Simulation summary

Formula & Space group & Method & Result \\
\hline
h-MnInO3 & P63cm & r²SCAN+U & O 2p PDOS per atom integrated over occupied states 5.0; occupied O 2p band center relative to the valence band maximum -3.22 eV \\
WMo2Br12 & P-31m & r²SCAN+U+rVV10 & W 5d PDOS per atom integrated over occupied states 4.3; Mo 4d PDOS per atom integrated over occupied states 4.6; occupied Mo 4d band center relative to the valence band maximum -2.54 eV; Br 4p PDOS per atom integrated over occupied states 5.3; occupied Br 4p band center relative to the valence band maximum -1.93 eV \\
Na5NbS4Cl2 & Amm2 & r²SCAN+rVV10 & Nb 4d PDOS per atom integrated over occupied states 3.8; S 3p PDOS per atom integrated over occupied states 4.8; occupied S 3p band center relative to the valence band maximum -1.47 eV; Cl 3p PDOS per atom integrated over occupied states 5.8; occupied Cl 3p band center relative to the valence band maximum -2.28 eV \\
MgAu8Zn2 & C2/m & r²SCAN & Au 5d PDOS per atom integrated over occupied states 9.8; centroid of the occupied Au 5d PDOS (E_F = 0) -4.70 eV; Zn 3d PDOS per atom integrated over occupied states 10; centroid of the occupied Zn 3d PDOS (E_F = 0) -7.75 eV \\
Y2CoRhAl & Imm2 & r²SCAN & Al 3p PDOS per atom integrated over occupied states 2.3; centroid of the occupied Al 3p PDOS (E_F = 0) -2.78 eV \\
Sr2TiO3F2 & P4/nmm & r²SCAN & Ti 3d PDOS per atom integrated over occupied states 2.0; occupied Ti 3d band center relative to the valence band maximum -3.26 eV; O 2p PDOS per atom integrated over occupied states 5.0; occupied O 2p band center relative to the valence band maximum -2.45 eV; F 2p PDOS per atom integrated over occupied states 5.8; occupied F 2p band center relative to the valence band maximum -3.97 eV \\
CrAsO4 & Pnma & r²SCAN+U & Cr 3d PDOS per atom integrated over occupied states 4.0; occupied Cr 3d band center relative to the valence band maximum -2.38 eV; As 4s PDOS per atom integrated over occupied states 0.5; occupied As 4s band center relative to the valence band maximum -9.56 eV; As 4p PDOS per atom integrated over occupied states 1.2; occupied As 4p band center relative to the valence band maximum -5.72 eV \\
PtCrTaO6 & P42nm & r²SCAN+U & Pt 5d PDOS per atom integrated over occupied states 7.6; occupied Pt 5d band center relative to the valence band maximum -4.03 eV; Cr 3d PDOS per atom integrated over occupied states 4.0; occupied Cr 3d band center relative to the valence band maximum -2.53 eV; Ta 5d PDOS per atom integrated over occupied states 2.3; occupied Ta 5d band center relative to the valence band maximum -5.02 eV \\
Zr2Ta3Si4 & P21/c & r²SCAN & Zr 4d PDOS per atom integrated over occupied states 3.2; centroid of the occupied Zr 4d PDOS (E_F = 0) -2.81 eV; Ta 5d PDOS per atom integrated over occupied states 4.3; centroid of the occupied Ta 5d PDOS (E_F = 0) -3.05 eV; Si 3p PDOS per atom integrated over occupied states 2.9; centroid of the occupied Si 3p PDOS (E_F = 0) -4.12 eV \\
Fe7Ni5P4 & P1 & r²SCAN & Fe 3d PDOS per atom integrated over occupied states 6.8; centroid of the occupied Fe 3d PDOS (E_F = 0) -2.76 eV; Ni 3d PDOS per atom integrated over occupied states 8.9; centroid of the occupied Ni 3d PDOS (E_F = 0) -2.41 eV; P 3p PDOS per atom integrated over occupied states 3.9; centroid of the occupied P 3p PDOS (E_F = 0) -5.92 eV \\
LaP5O14 & Pmna & r²SCAN & O 2p PDOS per atom integrated over occupied states 4.9; occupied O 2p band center relative to the valence band maximum -2.93 eV \\
W2CoRh & P4/mmm & r²SCAN & W 5d PDOS per atom integrated over occupied states 5.0; centroid of the occupied W 5d PDOS (E_F = 0) -3.04 eV; Co 3d PDOS per atom integrated over occupied states 7.7; centroid of the occupied Co 3d PDOS (E_F = 0) -2.75 eV; Rh 4d PDOS per atom integrated over occupied states 8.2; centroid of the occupied Rh 4d PDOS (E_F = 0) -3.21 eV \\
PuFe2Si2 & C2/m & r²SCAN & Si 3p PDOS per atom integrated over occupied states 2.9; centroid of the occupied Si 3p PDOS (E_F = 0) -3.26 eV \\
cubic elpasolite Cs2NaYF6 & - & r²SCAN & Cs 5p PDOS per atom integrated over occupied states 5.9; occupied Cs 5p band center relative to the valence band maximum -4.16 eV; Y 4d PDOS per atom integrated over occupied states 1.0; occupied Y 4d band center relative to the valence band maximum -1.33 eV; F 2p PDOS per atom integrated over occupied states 5.7; occupied F 2p band center relative to the valence band maximum -0.58 eV \\
Ba2InMoO6 & I4/mmm & r²SCAN+U & Ba 5p PDOS per atom integrated over occupied states 5.9; occupied Ba 5p band center relative to the valence band maximum -12.09 eV; In 5s PDOS per atom integrated over occupied states 0.5; occupied In 5s band center relative to the valence band maximum -7.11 eV; In 5p PDOS per atom integrated over occupied states 0.7; occupied In 5p band center relative to the valence band maximum -4.97 eV \\
MnPu2N2Te2 & C2/m & r²SCAN & N 2p PDOS per atom integrated over occupied states 3.9; centroid of the occupied N 2p PDOS (E_F = 0) -3.47 eV; Te 5s PDOS per atom integrated over occupied states 1.6; centroid of the occupied Te 5s PDOS (E_F = 0) -11.19 eV; Te 5p PDOS per atom integrated over occupied states 4.3; centroid of the occupied Te 5p PDOS (E_F = 0) -2.71 eV \\
Ta3Nb4Sn & P4/mmm & r²SCAN & Ta 5d PDOS per atom integrated over occupied states 4.0; centroid of the occupied Ta 5d PDOS (E_F = 0) -1.69 eV; Nb 4d PDOS per atom integrated over occupied states 4.3; centroid of the occupied Nb 4d PDOS (E_F = 0) -1.83 eV; Sn 5s PDOS per atom integrated over occupied states 1.2; centroid of the occupied Sn 5s PDOS (E_F = 0) -8.42 eV \\
ordered PdIn0.75Ga0.25 & P4/mmm & r²SCAN & Pd 4d PDOS per atom integrated over occupied states 9.4; centroid of the occupied Pd 4d PDOS (E_F = 0) -3.43 eV; In 5s PDOS per atom integrated over occupied states 1.0; centroid of the occupied In 5s PDOS (E_F = 0) -6.83 eV; In 5p PDOS per atom integrated over occupied states 2.1; centroid of the occupied In 5p PDOS (E_F = 0) -3.97 eV \\
C6H4Cl3N & P21 & r²SCAN+rVV10 & C 2p PDOS per atom integrated over occupied states 2.6; occupied C 2p band center relative to the valence band maximum -5.53 eV; H 1s PDOS per atom integrated over occupied states 0.6; occupied H 1s band center relative to the valence band maximum -6.95 eV; N 2p PDOS per atom integrated over occupied states 4.1; occupied N 2p band center relative to the valence band maximum -5.82 eV \\
MoRh6Ga & P4/mmm & r²SCAN & Mo 4d PDOS per atom integrated over occupied states 5.0; centroid of the occupied Mo 4d PDOS (E_F = 0) -3.40 eV; Rh 4d PDOS per atom integrated over occupied states 8.2; centroid of the occupied Rh 4d PDOS (E_F = 0) -2.93 eV; Ga 4s PDOS per atom integrated over occupied states 1.2; centroid of the occupied Ga 4s PDOS (E_F = 0) -6.94 eV \\
MnPd3Sn & C2/c & r²SCAN & Mn 3d PDOS per atom integrated over occupied states 5.4; centroid of the occupied Mn 3d PDOS (E_F = 0) -3.37 eV; Pd 4d PDOS per atom integrated over occupied states 9.4; centroid of the occupied Pd 4d PDOS (E_F = 0) -3.13 eV; Sn 5s PDOS per atom integrated over occupied states 1.4; centroid of the occupied Sn 5s PDOS (E_F = 0) -8.34 eV \\
BaReO4Cl & Pmn21 & r²SCAN & Cl 3p PDOS per atom integrated over occupied states 5.8; occupied Cl 3p band center relative to the valence band maximum -0.65 eV \\
K2MnV2O7 & P-421m & r²SCAN+U & O 2p PDOS per atom integrated over occupied states 4.9; occupied O 2p band center relative to the valence band maximum -3.25 eV \\
Cs3SbSeS3 & R3c & r²SCAN+rVV10 & Cs 5p PDOS per atom integrated over occupied states 6.0; occupied Cs 5p band center relative to the valence band maximum -7.53 eV; Sb 5s PDOS per atom integrated over occupied states 1.4; occupied Sb 5s band center relative to the valence band maximum -9.98 eV; Sb 5p PDOS per atom integrated over occupied states 2.5; Se 4p PDOS per atom integrated over occupied states 4.8 \\